At the HSE06 on r²SCAN+rVV10 geometries level, the 180-degree domain wall lying in (010) in ferroelectric Pca21 HfO2 (wall locally of Pbca type (tetragonal component reversed, polar layers in register), lattice strain 0% along a and -1.5% along b, transverse to the polar axis) (remark: not checked against measurements) shows a domain wall energy of -38.1 mJ/m² and a coherent domain-wall motion barrier per step, with O kept in its cation tetrahedron of 564.9 mJ/m².